Simulation summary

Calculations on a neutral Ge antisite on the Te site (site 1 of 2) in rhombohedral Ge7SeTe6 in R3 (periodic cell with 28 atoms) with DFT-r2SCAN yield a mean radial shift ⟨Δr⟩ of the defect's first neighbours (negative if inward) of -0.192 Å and a max. displacement of host atoms of 0.296 Å.